Computed values

r2SCAN+rVV10 run on Mg2TeSe (I-42d), (102) surface finished: ionization energy = 6.13 eV
HSE06 run on Ba11Ir4O24 (I41/a) finished: calculated least direct gap = 0.96 eV
r2SCAN run on CaNiGe3 (Pm-3n), (211) surface, no spin finished: surface energy = 0.72 J/m2
r2SCAN+rVV10 run on Cu4SnSiTe6 (P1) finished: energy of formation = -0.11 eV/atom
r2SCAN run on Ti2BeAl (P4/mmm) finished: net moment = 0.43 μB/atom
HSE06+D3 run on GaAlSb2 (R3m) finished: energy of formation = -0.18 eV/atom
HSE06 run on Ca3Al2Hf2SiO12 (I-42d) finished: calculated band gap = 6.43 eV
r2SCAN+rVV10 run on Sc5Te7 (P21/m) finished: density = 5.34 g/cm³, energy above competing phases = 41 meV/atom, cohesive energy = 4.63 eV/atom, states at Fermi level = 0.26 per eV per atom
a search for hops corrected in HSE06 (with a learned potential, which alone relaxed some or all structures) run on Zn2Mo3O8 (P63mc) (remark: here with no correction for the supercell's size) finished: migration barrier for O by vacancies along the easiest path, by HSE06 = 1.73 eV
r2SCAN+rVV10 run on Ba3ScRhAsO4 (P4/nmm) finished: energy of formation = -2.69 eV/atom
r2SCAN+U, scaled to measurement run on Mg2ZnTeO6 (Pna21) finished: energy of Mn²⁺'s emission from r2SCAN+U = 1.52 eV
r2SCAN+rVV10 run on MnPd3Te8 (C2/m) finished: volume = 24.9 Å³/atom
r2SCAN+D4 run on lutetium tritelluride (LuTe3) (P-1), (001) surface plane finished: work function = 6.21 eV
r2SCAN+rVV10 run on LaRu2Si (I41/amd) finished: volume = 18.8 Å³/atom
r2SCAN+rVV10 run on TlPb7Te8 (Fm-3m) finished: volume = 33.9 Å³/atom
HSE06 run on Ag2SnSe2S (Cmc21) finished: calculated least direct gap = 0.88 eV